Calculated properties

According to r²SCAN, Y5CaP2S4 (No. 164) has a net spin moment of 0.0 Bohr magnetons per atom.